At the transition-state theory on r2SCAN+rVV10 level, the reaction Sn-O + CH3OH → Sn-OCH3 + H-O of one molecule with one Sn-O bond in SnO<sub>2</sub> in non-crystalline form (one bond selected for low product energy, r = 2.09 Å, CN(attacked Sn) = 6 O, CN(leaving O) = 3 Sn, angles to the bond at the leaving atom 106° and 124°) (remark: not checked against measurements; a learned potential made the glass; other bonds change too; may be several orders of magnitude too high; the search is unsure in glasses with a metal; a higher saddle may lie on the way; no tunnelling or back reaction) shows a log10(r/s⁻¹) for the per-bond rate r at 25 °C and an equilibrium gas pressure of 1 bar of -25.5. According to transition-state theory on r2SCAN+rVV10, the reaction La-O + NH3 → La-NH2 + H-O of one molecule with one La-O bond in La<sub>2</sub>Hf<sub>2</sub>O<sub>7</sub> in non-crystalline form (single typical site, bond length 2.55 Å, first shell of target La: 8 O, of leaving O: 1 Hf and 3 La, angles to the bond at O: 101°, 111°, 115°) (remark: not checked against measurements; a learned potential made the glass; other bonds change too; may be several orders of magnitude too high; the search is unsure in glasses with a metal; the attacked bond doesn't fully break; includes a lasting rearrangement of the glass; a higher saddle may lie on the way; no tunnelling or back reaction) has a log10(r/s⁻¹) for the per-bond rate r at 25 °C and an equilibrium gas pressure of 1 bar of -23.5.